First-principles data

Task: estimate the TASK result for As<sub>4</sub>BeCdSi<sub>2</sub> (space group I-4).
Answer: theoretical smallest direct gap 2.052 eV

Task: estimate the LDA result for CdHg<sub>2</sub>MgS<sub>4</sub> (space group I-42m) (lattice fixed to that of MgCdHg<sub>2</sub>Se<sub>4</sub>).
Answer: theoretical smallest direct gap 0.265 eV

Task: estimate the HSE result for CdS<sub>4</sub>TeZn<sub>4</sub> (space group R3m).
Answer: theoretical smallest direct gap 1.055 eV and directionally averaged hole effective mass (harmonic mean) 0.321 m₀

Task: estimate the WC result for CuPt-ordered GaAlAs2 (space group R3m) (at 1 GPa).
Answer: theoretical smallest direct gap 0.848 eV